amorphous SiO2 surface with an OH density of 4.1 nm⁻², reaction O-[C5H13O2Si]* + RuCp2 → O-Ru(C5H5)* + [C5H13O2Si]C5H5 (RuCp2 = bis(cyclopentadienyl)ruthenium) at a full inhibitor layer of trimethoxy(propyl)silane (bound by Si(nPr)(OMe)3 + H* → SiC5H13O2* + CH4O; 2.8 per nm²), less one molecule per cell,, surface cell area 1.45 nm² | optB88-vdW//r²SCAN+rVV10 (remark: not checked against measurements; one patch of a glass that a learned potential made; the slab has a lower form) | reaction energy (from the separated reactants to the adsorbed products) 2.52 eV